First-principles data

Q: What does HSE06 give for an osmium substitutional on gallium in zinc-blende GaAs (total magnetic moment 1 μB for q = 0 and 2 μB for q = -1) (remark: the spin is unsure; from an extrapolated curve; such barriers missed their lab check, and real ones can be far lower)?
A: The hole capture barrier E_b (classical, CCD, initial charge state q = -1) is 1.84 eV.

Q: What does r2SCAN give for a Ga atom (bonded to 5 O; 3.50 Å from the defect) at an O vacancy (charge 0; the missing O was bonded to 2 Ga and 1 Zn; nearest metals Ga at 1.4 Å, Zn at 1.7 Å, Ga at 1.8 Å, Zn at 3.3 Å and Ga at 3.5 Å) in a-Ga-Zn-O (cation ratio Ga:Zn = 2:1) (remark: such values missed their lab check; a learned potential made the glass)?
A: The quadrupole interaction constant C_Q of the ⁷¹Ga nucleus is 16.7 MHz and the electric field gradient asymmetry parameter is 0.59.